Calculated properties

* TiN (amorphous), NM calculation, pair cutoffs r_i + r_j + 0.45 Å from covalent radii: DFT-r2SCAN (remark: a learned potential made the glass) mean N-Ti distance 2.11 Å, mean Ti-Ti bond length 3.05 Å